r2SCAN predicts that PdAl2O4 [P42/mcm, No. 132] has a calculated smallest direct band-gap energy E_g,dir of 1.50 eV.
r2SCAN gives Cu3ScTi3O9 [P3, No. 143] a calculated smallest direct band-gap energy E_g,dir of 1.74 eV.
r2SCAN+rVV10 gives InSiS [P-3m1] a calculated smallest direct band-gap energy E_g,dir of 0.97 eV.
r2SCAN+rVV10 gives Ni2HfZrS6 [C2/m, No. 12] a calculated smallest direct band-gap energy E_g,dir of 0.37 eV.
r2SCAN predicts that PbHg2F6 [Cmce] has a calculated smallest direct band-gap energy E_g,dir of 1.80 eV.
HSE06 gives CuFe2GeC2O4F12 [C2/c, No. 15] a calculated smallest direct band-gap energy E_g,dir of 4.62 eV.
HSE06 gives CsAlTe2 [C2/c, No. 15] a calculated smallest direct band-gap energy E_g,dir of 3.09 eV.
HSE06 predicts that Cu2NOF5 [Cc] has a calculated smallest direct band-gap energy E_g,dir of 3.05 eV.